formula  space group  system  theory  remark  ⁹¹Zr anisotropic hyperfine coupling constant b (A∥ = a + 2b) [MHz]
monoclinic ZrO2  P21/c  Ge on Zr's site, charge +1, spin 1/2, about C1 symmetry, nucleus: Zr with 7 O at 2.02 to 2.29 Å, 2.14 Å from the atom with the most spin  r2SCAN on HSE06 geometries  the isotropic part lacks core polarization; in a test radical the isotropic part was over 25% off the all-electron value  -0.35